Al2Ga3BP6 (P3m1) / r²SCAN / mean electron mass: 0.22 m_e